Calculated properties

amorphous InGaZnO4, O atom (bonded to 2 In and 1 Zn; 3.36 Å from the defect) at an O vacancy (charge +2; the missing O was bonded to 2 In and 1 Ga; nearest metals Ga at 2.4 Å, In at 2.5 Å, In at 2.5 Å, Ga at 3.0 Å and Zn at 3.1 Å) by HSE06 on r2SCAN geometries (remark: such values missed their lab check; a learned potential made the glass) → C_Q (e²qQ/h) of ¹⁷O 6.22 MHz
a-InGaZnO (In:Ga:Zn = 4:1:1), O atom (bonded to 2 In and 1 Ga; 3.00 Å from the defect) at an O vacancy holding one H (charge -1; as H on metal; the missing O was bonded to 2 In and 2 Ga; nearest metals Ga at 1.8 Å, Ga at 2.2 Å, In at 2.3 Å, In at 2.3 Å and Ga at 3.4 Å) by HSE06 on r2SCAN geometries (remark: such values missed their lab check; a learned potential made the glass; the structure isn't a minimum in HSE06; it may ionize in a larger cell; metals trap two of the electrons, and in HSE06 such forms are almost never as stable as charge +1) → C_Q (e²qQ/h) of ¹⁷O 4.15 MHz
a-InGaZnO (In:Ga:Zn = 1:3:2), O atom (bonded to 2 Ga and 1 Zn; to 1 In, 1 Ga and 1 Zn without the defect; 2.31 Å from the defect) at interstitial H (charge -1; as H on metal; nearest metals In at 1.7 Å, Zn at 1.9 Å, Ga at 2.3 Å, Ga at 2.9 Å and In at 3.3 Å) by HSE06 on r2SCAN geometries (remark: such values missed their lab check; a learned potential made the glass; usually not the lowest form at this charge) → C_Q (e²qQ/h) of ¹⁷O 3.54 MHz